First-principles data

a-SiO2 (4.1 OH/nm²), band of the antisymmetric Si-O stretch of OH bonded to Si (mixed with the bend of OH bonded to Si; motion of the slab's own bonds; one mode per cell) at the reacting site after the step O-H* + SiMe3Cl → O-SiMe3* + HCl, A_cell = 1.5 nm²
functional: GGA-PBEsol
remark: one small patch, and a learned potential made the glass; the product may have lower forms
bond length averaged over the stretching bonds: 1.614 angstrom

H/Si(001)-(2×1) (fully covered apart from the reacting sites), band of the symmetric N-H stretch of NH2 bonded to Ge (one mode per cell) at the reacting site after the step NH3(g) → NH2* + H* (at the two atoms of one dimer (bare Ge and bare Ge)), A_cell = 2.4 nm²
functional: GGA-PBEsol
remark: the product may have lower forms
bond length averaged over the stretching bonds: 1.024 angstrom

bare β-Si3N4(0001), band of the antisymmetric C-H stretch of CH3 bonded to C (6 modes per cell) at the reacting site after the step Hf(NEtMe)4 → Hf(NEtMe)3* + NEtMe*, 1.5 nm² cell
functional: r2SCAN+rVV10
remark: the product may have lower forms
bond length averaged over the stretching bonds: 1.093 angstrom
axial component of the bond's Cartesian interatomic force constant: 29.9 eV/Å²

hydroxylated m-HfO2(-111) (2.3 terminal OH and 2.3 μ-OH per nm²), band of the O-H stretch of hydrogen-bonded OH bonded to two Hf (one mode per cell) at the reacting site after the step O-H* + SiMe3(NMe2) → O-SiMe3* + HNMe2, A_cell = 1.3 nm²
functional: r2SCAN+rVV10
remark: the product may have lower forms
bond length averaged over the stretching bonds: 0.990 angstrom
axial component of the bond's Cartesian interatomic force constant: 36.9 eV/Å²
H-bond length d(H···O): 1.81 angstrom

NH2/H-terminated AlN(10-10) (one NH2 on each surface Al, one H on each surface N), band of the antisymmetric N-H stretch of weakly hydrogen-bonded NH2 bonded to Al (6 modes per cell), A_cell = 0.9 nm²
functional: r2SCAN+rVV10
bond length averaged over the stretching bonds: 1.013 angstrom
axial component of the bond's Cartesian interatomic force constant: 41.3 eV/Å²

hydroxylated α-Al2O3(0001) surface with 15.3 bridging OH groups per nm², band of the O-H stretch of hydrogen-bonded OH bonded to two Al (the highest in wavenumber of 4 such; one mode per cell) at the reacting site before the step O-H* + O-MoF5* → (O)2MoF4* + HF (earlier: MoF6 binds at O-H and loses F as HF), A_cell = 1.4 nm²
functional: r2SCAN+rVV10
bond length averaged over the stretching bonds: 0.958 angstrom
axial component of the bond's Cartesian interatomic force constant: 50.3 eV/Å²
H-bond length d(H···F): 1.98 angstrom